Calculated properties

Ni5SrP3 in Cmcm, crystal structure from r2SCAN, cell edges a, c, b in order of increasing length
functional: PBEsol + Boltzmann transport with a constant relaxation time
remark: the same calculation in r2SCAN missed its lab check on Hall coefficients for a constant mean free path; a component's sign depends on the scattering that is assumed
ordinary RH (B ∥ a, B → 0, 295 K): 3.74 ×10⁻¹⁰ m³/C
ordinary RH at 295 K (H ∥ b, low-field limit, negative if electron-like): 0.400 ×10⁻¹⁰ m³/C
RH (ordinary, B → 0, B ∥ c, T = 295 K, negative if electron-like): 2.36 ×10⁻¹⁰ m³/C
ordinary RH at 295 K (low-field limit, directional average, negative if electron-like): 2.17 ×10⁻¹⁰ m³/C

Sn2Rh in I4/mcm, cell and coordinates from the r²SCAN meta-GGA
functional: LAK + Boltzmann transport with a constant relaxation time
remark: the same calculation in r2SCAN missed its lab check on Hall coefficients for a constant mean free path
ordinary RH (B ∥ a, B → 0, 295 K): 3.51 ×10⁻¹⁰ m³/C
RH (ordinary, B → 0, B ∥ c, T = 295 K, negative if electron-like): 0.543 ×10⁻¹⁰ m³/C
ordinary RH at 295 K (low-field limit, directional average, negative if electron-like): 2.52 ×10⁻¹⁰ m³/C

CrB-type NbB in Cmcm, r2SCAN structure, axes c < a < b
functional: r2SCAN + Boltzmann transport with a constant mean free path
remark: this method missed its lab check
ordinary RH (B ∥ a, B → 0, 295 K): -5.28 ×10⁻¹⁰ m³/C
ordinary RH at 295 K (H ∥ b, low-field limit, negative if electron-like): -3.91 ×10⁻¹⁰ m³/C
RH (ordinary, B → 0, B ∥ c, T = 295 K, negative if electron-like): -8.34 ×10⁻¹⁰ m³/C
ordinary RH at 295 K (low-field limit, directional average, negative if electron-like): -5.84 ×10⁻¹⁰ m³/C

rock-salt TiN in Fm-3m, r2SCAN structure
functional: LAK + Boltzmann transport with a constant relaxation time
remark: the same calculation in r2SCAN missed its lab check on Hall coefficients for a constant mean free path
ordinary Hall coefficient R0 in the weak-field limit at 295 K (negative for electron-like carriers): -0.943 ×10⁻¹⁰ m³/C

Ru7Lu4Ge6 in Im-3m, cell and coordinates from the r²SCAN meta-GGA
functional: r2SCAN with spin–orbit coupling + Boltzmann transport with a constant relaxation time
remark: the same calculation in r2SCAN missed its lab check on Hall coefficients for a constant mean free path; the mean Hall coefficient's sign depends on the scattering that is assumed
ordinary Hall coefficient R0 in the weak-field limit at 295 K (negative for electron-like carriers): -10.6 ×10⁻¹⁰ m³/C

fluorite-type Ga2Au, cell and coordinates from the r²SCAN meta-GGA
functional: LAK + Boltzmann transport with a constant mean free path
remark: the same calculation in r2SCAN missed its lab check
ordinary Hall coefficient R0 in the weak-field limit at 295 K (negative for electron-like carriers): 2.05 ×10⁻¹⁰ m³/C

Ir7La2 in R-3m, cell and coordinates from the r²SCAN meta-GGA
functional: HSE06 + Boltzmann transport with a constant mean free path
remark: the same calculation in r2SCAN missed its lab check
ordinary RH (B ∥ a, B → 0, 295 K): 2.22 ×10⁻¹⁰ m³/C
RH (ordinary, B → 0, B ∥ c, T = 295 K, negative if electron-like): 1.47 ×10⁻¹⁰ m³/C
ordinary RH at 295 K (low-field limit, directional average, negative if electron-like): 1.97 ×10⁻¹⁰ m³/C

NiNbB in Cmcm, DFT-r2SCAN optimised structure, c0 < a0 < b0
functional: HSE06 + Boltzmann transport with a constant relaxation time
remark: the same calculation in r2SCAN missed its lab check on Hall coefficients for a constant mean free path; the mean Hall coefficient's sign depends on the scattering that is assumed; so anisotropic that a polycrystal's value can lie far from the mean
ordinary RH (B ∥ a, B → 0, 295 K): -1.11 ×10⁻¹⁰ m³/C
ordinary RH at 295 K (H ∥ b, low-field limit, negative if electron-like): 1.03 ×10⁻¹⁰ m³/C
RH (ordinary, B → 0, B ∥ c, T = 295 K, negative if electron-like): 0.280 ×10⁻¹⁰ m³/C
ordinary RH at 295 K (low-field limit, directional average, negative if electron-like): 0.069 ×10⁻¹⁰ m³/C

In2PdSr in Cmcm, crystal structure from r2SCAN, cell edges a, c, b in order of increasing length
functional: r2SCAN + Boltzmann transport with a constant mean free path
remark: this method missed its lab check; the bands' parts of the mean Hall coefficient nearly cancel, so unequal scattering could change even its sign
ordinary RH (B ∥ a, B → 0, 295 K): -2.49 ×10⁻¹⁰ m³/C
ordinary RH at 295 K (H ∥ b, low-field limit, negative if electron-like): 5.00 ×10⁻¹⁰ m³/C
RH (ordinary, B → 0, B ∥ c, T = 295 K, negative if electron-like): 1.29 ×10⁻¹⁰ m³/C
ordinary RH at 295 K (low-field limit, directional average, negative if electron-like): 1.26 ×10⁻¹⁰ m³/C

Pt2ZrIn in Fm-3m, r2SCAN structure
functional: HSE06 + Boltzmann transport with a constant mean free path
remark: the same calculation in r2SCAN missed its lab check; the lattice has imaginary phonons at 295 K in one or more functionals
ordinary Hall coefficient R0 in the weak-field limit at 295 K (negative for electron-like carriers): 0.066 ×10⁻¹⁰ m³/C

C14 Be2W in P63/mmc, cell and coordinates from the r²SCAN meta-GGA
functional: HSE06 + Boltzmann transport with a constant mean free path
remark: the same calculation in r2SCAN missed its lab check; the mean Hall coefficient's sign depends on the scattering that is assumed
ordinary RH (B ∥ a, B → 0, 295 K): 5.87 ×10⁻¹⁰ m³/C
RH (ordinary, B → 0, B ∥ c, T = 295 K, negative if electron-like): 5.36 ×10⁻¹⁰ m³/C
ordinary RH at 295 K (low-field limit, directional average, negative if electron-like): 5.70 ×10⁻¹⁰ m³/C

CaBe2Ge2-type Pt2SrAs2, cell and coordinates from the r²SCAN meta-GGA
functional: r2SCAN with spin–orbit coupling + Boltzmann transport with a constant relaxation time
remark: the same calculation in r2SCAN missed its lab check on Hall coefficients for a constant mean free path; so anisotropic that a polycrystal's value can lie far from the mean
ordinary RH (B ∥ a, B → 0, 295 K): 7.19 ×10⁻¹⁰ m³/C
RH (ordinary, B → 0, B ∥ c, T = 295 K, negative if electron-like): -2.73 ×10⁻¹⁰ m³/C
ordinary RH at 295 K (low-field limit, directional average, negative if electron-like): 3.88 ×10⁻¹⁰ m³/C

Ag2Ba in P6/mmm, cell and coordinates from the r²SCAN meta-GGA
functional: PBEsol + Boltzmann transport with a constant relaxation time
remark: the same calculation in r2SCAN missed its lab check on Hall coefficients for a constant mean free path
ordinary RH (B ∥ a, B → 0, 295 K): -4.31 ×10⁻¹⁰ m³/C
RH (ordinary, B → 0, B ∥ c, T = 295 K, negative if electron-like): -5.42 ×10⁻¹⁰ m³/C
ordinary RH at 295 K (low-field limit, directional average, negative if electron-like): -4.68 ×10⁻¹⁰ m³/C

L21 SnNi2Mg, cell and coordinates from the r²SCAN meta-GGA
functional: HSE06 + Boltzmann transport with a constant relaxation time
remark: the same calculation in r2SCAN missed its lab check on Hall coefficients for a constant mean free path
ordinary Hall coefficient R0 in the weak-field limit at 295 K (negative for electron-like carriers): 0.406 ×10⁻¹⁰ m³/C

alpha-molybdenum disilicide in I4/mmm, cell and coordinates from the r²SCAN meta-GGA
functional: HSE06 + Boltzmann transport with a constant mean free path
remark: the same calculation in r2SCAN missed its lab check
ordinary RH (B ∥ a, B → 0, 295 K): -20.4 ×10⁻¹⁰ m³/C
RH (ordinary, B → 0, B ∥ c, T = 295 K, negative if electron-like): 64.8 ×10⁻¹⁰ m³/C
ordinary RH at 295 K (low-field limit, directional average, negative if electron-like): 8.03 ×10⁻¹⁰ m³/C

Ba7Al4Ge9 in Fmm2, r2SCAN structure, axes c < a < b
functional: r2SCAN + Boltzmann transport with a constant relaxation time
remark: this method missed its lab check on Hall coefficients for a constant mean free path; so anisotropic that a polycrystal's value can lie far from the mean
ordinary RH (B ∥ a, B → 0, 295 K): 15.0 ×10⁻¹⁰ m³/C
ordinary RH at 295 K (H ∥ b, low-field limit, negative if electron-like): 3.23 ×10⁻¹⁰ m³/C
RH (ordinary, B → 0, B ∥ c, T = 295 K, negative if electron-like): -35.2 ×10⁻¹⁰ m³/C
ordinary RH at 295 K (low-field limit, directional average, negative if electron-like): -5.68 ×10⁻¹⁰ m³/C